Formula & System & Method & Remark & Result \\
\hline
Ge(100) 2×1 with both atoms of every dimer bearing one Cl & etch step (*Ge)2GeCl2 + Cl2(g) → (*Ge)GeCl3 + *GeCl (Cl2 breaking the Ge-Ge back bond; once the site has reacted with 1 Cl2), 1.28 nm² supercell & r2SCAN+rVV10 & not checked against measurements; includes the strain of a crowded layer & adsorption energy E$_{ads}$ prior to reaction, with negative values for exothermic adsorption -0.22 eV; ΔE$_{rxn}$ (separated reactants → product) -2.25 eV \\
the reaction Ti(CH3CH(CH3)O)3* → Ti(CH3CH(CH3)O)2* + CH3CH(CH3)O* on Si-terminated C54-TiSi2(111) & - & r2SCAN+rVV10//rev-vdW-DF2 & this method puts whole depositions too far uphill & energy change of the surface reaction, each species adsorbed on its own 0.43 eV \\